Formula & Space group & System & Method & Remark & E_vac − EF [eV] \\
\hline
tetragonal Ba2AuO4 & I4/mmm, tetragonal & (001) surface, 6.4-Å-thick slab & DFT-HSE06 & doubtful & 3.17 \\
Ta5W4Ru & P4/mmm & (110) surface, 9.0 Å film & SCAN+rVV10 & - & 4.87 \\
cubic LiScAuAl & F-43m, cubic & (110) surface, 9.0-Å-thick slab & DFT-PBEsol & - & 3.22 \\
trigonal Mg6Pt2Ag & P-3m1, trigonal & (10-10) surface, 4.0-Å-thick slab & HSE12 & - & 3.08 \\
Li2TeI6 & - & neutral Li vacancy (V_Li) in a sheet, cell size N_atoms = 63 & DFT-PBEsol & - & 6.36 \\
Sc5Ag4Zn & P4/mmm & (101) surface, 13.2 Å film & r²SCAN+D3(BJ)-ATM & - & 3.48 \\
Y2NBi & - & thin (100)-oriented layer, around 11 Å in thickness, indices relative to the ordered structure's axes & DFT-PBEsol & - & 3.31 \\
orthorhombic HfPt2Cu & Pmmn, orthorhombic & (001) surface, 9.6-Å-thick slab & DFT-PBEsol & - & 5.00 \\
tetragonal TaMnPt2 & I4/mmm, tetragonal & (100) surface, 3.9-Å-thick slab & DFT-r2SCAN & - & 4.73 \\
SrCuZnGe2 & - & thin (100)-oriented layer, roughly 9 angstroms thick, using the ordered phase's crystallographic axes, outermost zinc atoms replaced by cadmium & DFT-HSE06 & - & 3.86 \\
orthorhombic Sn3CuO4 & Amm2, orthorhombic & ultrathin sheet, 2-layer stack & r²SCAN+rVV10 & doubtful & 4.75 \\
hexagonal TaRu3 & P6_3/mmc, hexagonal & (0001) surface, 6.5-Å-thick slab & DFT-PBEsol & - & 4.73 \\
tetragonal Au5CuBi4 & I4, tetragonal & (110) surface, 18.2-Å-thick slab & DFT-HSE06 & - & 4.31 \\
triclinic Ag4Cu5 & P-1, triclinic & (001) surface, 17.5-Å-thick slab & r²SCAN+rVV10 & - & 4.14 \\
tetragonal Hf2In5 & P4/mbm, tetragonal & (100) surface, 10.2-Å-thick slab & DFT-HSE06 & - & 3.81 \\
tetragonal Fe3Pt & I4/mmm, tetragonal & (100) surface, 5.5-Å-thick slab & DFT-r2SCAN & - & 4.46 \\
W4AlSe8 & F-43m & (001) surface, 5.1 Å film & DFT-HSE06 & - & 4.48 \\
monoclinic Sc2Cu2Zn3 & C2/m, monoclinic & (100) surface, 8.3-Å-thick slab & vdW-DF3-opt1 & - & 3.62 \\
Mn3Co & - & thin (0001)-oriented layer, about 8 Å thick, with ruthenium in place of the outermost cobalt & DFT (LDA) & - & 5.11 \\
Mg4Ag3Sn & R-3m & (11-20) surface, 7.1 Å film & DFT (LDA) & - & 3.85 \\
cubic RuRhAl2 & Fm-3m, cubic & (110) surface, 6.3-Å-thick slab & DFT-PBEsol & - & 4.80 \\
Pt2Pd2Sn & C2/m & (001) surface, 13.3 Å film & DFT-HSE06 & - & 5.10 \\
tetragonal Ca4YSe5 & I4/mmm, tetragonal & (110) surface, 11.6-Å-thick slab & rev-vdW-DF2 & - & 2.72 \\
Zr2Ti2C3 & C2/m & (001) surface, 5.3 Å film & DFT-HSE06 & - & 3.34 \\
tetragonal SrAuCuSi2 & I-4m2, tetragonal & (100) surface, 4.2-Å-thick slab & DFT-r2SCAN & - & 3.47 \\
tetragonal TaFe2Pt & I-4m2, tetragonal & (100) surface, 3.7-Å-thick slab & DFT-HSE06 & - & 4.29 \\
NiAuIn2 & - & thin (11-20)-oriented layer, ~8 Å thick & DFT-r2SCAN & - & 4.30 \\
Sr2Au2Al & Fdd2 & (100) surface, 10.8 Å film & DFT-r2SCAN & - & 2.88 \\
orthorhombic TaWMo2 & Imm2, orthorhombic & (010) surface, 4.5-Å-thick slab & DFT-PBEsol & - & 4.58 \\
TaGeSb & - & thin (100)-oriented layer, roughly 7 angstroms thick, using the ordered phase's crystallographic axes, outermost tantalum atoms replaced by zirconium & DFT-r2SCAN & - & 3.87 \\
half-Heusler HfPtPb & F-43m, cubic & (110) surface, 9.1-Å-thick slab & r²SCAN+SOC & - & 4.22 \\
hexagonal Y3PdAl3Si2 & P-62m, hexagonal & (10-10) surface, 5.9-Å-thick slab & DFT-HSE06 & - & 3.22 \\